## hexagonal Zr3Rh2In3 (P-62m)
HSE12s results
D(E) averaged from about 0.2 eV below to about 0.2 eV above EF: 0.346 states/eV per atom

## rhombohedral Pd3Si2 (R-3m), (0001) plane strained biaxially by +2.4%, remaining dimensions unchanged
DFT-LDA results
D(E) averaged from about 0.2 eV below to about 0.2 eV above EF: 0.504 states/eV per atom

## ScNi4Au (F-43m)
PBEsol+SOC results
D(E) averaged from about 0.2 eV below to about 0.2 eV above EF: 1.087 states/eV per atom

## tetragonal VAu3 (P4/mmm), keeping the NbAu3 lattice
DFT-LDA results
D(E) averaged from about 0.2 eV below to about 0.2 eV above EF: 0.889 states/eV per atom
Fermi-surface average of vF: 3.852 10⁵ m/s

## cubic FeTaF6 (Fm-3m)
HLE17 results
D(E) averaged from about 0.2 eV below to about 0.2 eV above EF: 0.753 states/eV per atom
electron spin polarization in an energy window around EF: -100 %
highest spin moment of any atom: 3.581 μB

## Ti3S3Se2Te (R3), at 1 GPa
SOGGA11 results
D(E) averaged from about 0.2 eV below to about 0.2 eV above EF: 0.317 states/eV per atom

## cubic LuAg2In (Fm-3m)
WC results
D(E) averaged from about 0.2 eV below to about 0.2 eV above EF: 0.353 states/eV per atom
Fermi-surface average of vF: 7.705 10⁵ m/s

## Sc4NiCu3 (P4/mmm)
TM results
D(E) averaged from about 0.2 eV below to about 0.2 eV above EF: 0.729 states/eV per atom

## PdNi2AgIn2 (Cmmm)
DFT-LDA results
D(E) averaged from about 0.2 eV below to about 0.2 eV above EF: 0.592 states/eV per atom

## trigonal BaLaPd2Sb2 (P-3m1)
vdW-DF3-opt1 results
D(E) averaged from about 0.2 eV below to about 0.2 eV above EF: 0.442 states/eV per atom

## trigonal HfZr2TaN4 (P3m1)
N12 results
D(E) averaged from about 0.2 eV below to about 0.2 eV above EF: 0.341 states/eV per atom

## tetragonal BaCu2BP (I4mm), keeping the BaIr2BP lattice
r²SCAN results
D(E) averaged from about 0.2 eV below to about 0.2 eV above EF: 0.441 states/eV per atom
Drude ħω_p (rms average over x, y and z): 4.048 eV
basal-plane Drude plasma energy ħω_p: 4.655 eV
Drude plasma frequency for light polarized along c: 2.413 eV
mean ρ0 × λ over crystal directions: 16.33 10⁻¹⁶ Ω m²
in-plane ρλ product: 12.69 10⁻¹⁶ Ω m²

## trigonal BaRuFeO6 (P312)
rMS-RPBEl results
D(E) averaged from about 0.2 eV below to about 0.2 eV above EF: 0.477 states/eV per atom
electron spin polarization in an energy window around EF: -83.36 %
highest spin moment of any atom: 1.752 μB

## orthorhombic Sn2Si2CGe3 (Amm2)
v2-sregTM results
remark: doubtful: the k-mesh, or the interpolation on it, may be too coarse
D(E) averaged from about 0.2 eV below to about 0.2 eV above EF: 0.129 states/eV per atom

## tetragonal Au2Cu3 (I4/mmm), at a pressure of 12 GPa
r²SCAN results
D(E) averaged from about 0.2 eV below to about 0.2 eV above EF: 0.266 states/eV per atom

## cubic MgSc3N (Pm-3m)
GGA-PBEsol results
D(E) averaged from about 0.2 eV below to about 0.2 eV above EF: 1.163 states/eV per atom
VRH shear modulus G: 57.31 GPa
Hill-averaged Young's modulus: 143.5 GPa
elastic stiffness constant C11: 145.8 GPa
elastic stiffness constant C12: 71.63 GPa
elastic stiffness constant C44: 76.75 GPa